Calculated properties

Q: What does DFT-HSE06 give for a dangling bond of O3≡Si• type near the Si(110)/SiO<sub>2</sub> interface (4.3 Å into the amorphous SiO2 from interface 2, total charge 0, reaction: Si-H + H′2 → Si-H′ + HH′) (remark: one path at one site in one model; a doubtful saddle; an unconfirmed saddle; this method missed its lab check)?
A: The activation energy of the forward reaction is 2.46 eV and the E<sub>TS</sub> − E<sub>FS</sub> is 2.56 eV.

Task: estimate the r²SCAN+rVV10 result for an O-vacancy defect near the Al-doped HfO<sub>2</sub>/SiO<sub>2</sub>/Si(001) interfaces (2.3 Å into the amorphous SiO2 from interface 2, the first interface of SiO2 with HfO2, total charge 0, reaction: Si-Si + H2 → Si-H + H-Si) (remark: one path at one site in one model; not checked against measurements).
Answer: activation energy of the forward reaction 1.82 eV, E<sub>TS</sub> − E<sub>FS</sub> 2.74 eV and reaction energy -0.92 eV

Task: estimate the RPBE result for a gallium dangling bond back-bonded to three nitrogen atoms near the interface of SiO<sub>2</sub> on polar GaN faces (0.7 Å into the GaN from interface 1, the Ga face, (0001), of GaN against SiO2, total charge 0, reaction: among the atoms of Ga-H + HF, a step that breaks Ga-H and F-H and forms Ga-F, Ga-H and H-H) (remark: one path at one site in one model; a more direct path may be much lower; an end point may not be fully relaxed; the path dips below its start; not checked against measurements).
Answer: activation energy of the forward reaction 0.25 eV

Q: What does HISS give for an As dangling bond (back-bonded to two Ga and one Al) near the Al<sub>2</sub>O<sub>3</sub>/As-terminated GaAs(001) interface (1.0 Å into the GaAs from interface 2, the lower As-terminated (001) face of GaAs against Al2O3, total charge 0, reaction: As-H + H2O → As-OH + H2) (remark: one path at one site in one model; more than one step, with one saddle converged; not checked against measurements)?
A: The activation energy of the forward reaction is 2.87 eV and the E<sub>TS</sub> − E<sub>FS</sub> is 3.05 eV.

Task: estimate the DFT-r2SCAN result for a regular Hf-O bond near the interface of an orthorhombic HfO<sub>2</sub>(100) film on amorphous SiO<sub>2</sub> (0.6 Å into the orthorhombic HfO2 from interface 1, total charge 0, reaction: Hf-O + H2 → Hf-H + H-O) (remark: one path at one site in one model; not checked against measurements).
Answer: activation energy of the forward reaction 1.68 eV, E<sub>TS</sub> − E<sub>FS</sub> 0.83 eV and reaction energy 0.85 eV

Task: estimate the DFT-r2SCAN result for near-interfacial V_O in a stack of nitrided SiO<sub>2</sub> on the polar basal planes of 4H-SiC (2.1 Å into the amorphous SiO2 from interface 1, the Si face, (0001), of 4H-SiC against nitrided SiO2, total charge +1, reaction: Si-H-Si → Si-Si + H on a nearby anion) (remark: one path at one site in one model; not checked against measurements).
Answer: activation energy of the forward reaction 2.62 eV, E<sub>TS</sub> − E<sub>FS</sub> 1.11 eV and reaction energy 1.51 eV

Q: What does HISS give for a near-interface Si-O bond (regular, non-defective) in the SiO<sub>2</sub>/Si<sub>0.75</sub>Ge<sub>0.25</sub>(001) stack, Si<sub>0.75</sub>Ge<sub>0.25</sub> strained to Si (0.8 Å into the amorphous SiO2 from interface 1, total charge 0, reaction: among the atoms of Si-O + HCl, a step that breaks Cl-H and forms Si-Cl and O-H) (remark: one path at one site in one model; a more direct path may be much lower; not checked against measurements)?
A: The activation energy of the forward reaction is 1.40 eV and the E<sub>TS</sub> − E<sub>FS</sub> is 0.10 eV.

Q: What does DFT-HSE06 give for an ordinary near-interface O atom in the Si<sub>4</sub>O<sub>5</sub>N<sub>2</sub>/Si(001) system (0.6 Å into the Si from interface 2, total charge +1, reaction: H in a bond of the channel → H on the interface's O) (remark: one path at one site in one model; an end point may not be fully relaxed; more than one step, with one saddle converged; the reactants have a lower arrangement; not checked against measurements)?
A: The activation energy of the forward reaction is 1.63 eV.